Ta2PdSb3 [P-4m2] by LDA -> density of states within about 0.2 eV of the Fermi energy 0.648 states/eV per atom
Sb2B2PAs3 [Cm] by SCAN+rVV10 -> density of states within about 0.2 eV of the Fermi energy 0.159 states/eV per atom
β-Pt2Si, +6.75% shear strain between [1-100] and [0001] by PBEsol -> density of states within about 0.2 eV of the Fermi energy 0.204 states/eV per atom, E_strain 20.36 meV atom⁻¹, shear stress 6.607 GPa
Ni3SmB2 [P6/mmm] by PBEsol+SOC -> density of states within about 0.2 eV of the Fermi energy 1.597 states/eV per atom, maximum spin magnetic moment on a single atom 5.344 μB, highest atom-resolved orbital moment mL in absolute value 2.025 μB
ZrAl3-type InPd3, -0.5% biaxial strain in the (001) plane by vdW-DF2 (remark: doubtful: the average over energy may be far from the value at the Fermi level itself, and can even change the other way) -> density of states within about 0.2 eV of the Fermi energy 0.368 states/eV per atom
Ni2Ru3GeSi4 [Amm2], on the lattice of Co3Ni2GeSi4 by PBEsol -> density of states within about 0.2 eV of the Fermi energy 0.219 states/eV per atom
TiNbZn4 [F-43m], -4.5% biaxial strain in the (001) plane, other dimensions held by PBEsol -> density of states within about 0.2 eV of the Fermi energy 1.004 states/eV per atom, E_strain 72.63 meV atom⁻¹, mean in-plane normal stress in the tension-positive convention -19.44 GPa
DyRbO2 [R-3m] by OFR2 (remark: doubtful: the average over energy may be far from the value at the Fermi level itself, and can even change the other way) -> density of states within about 0.2 eV of the Fermi energy 1.062 states/eV per atom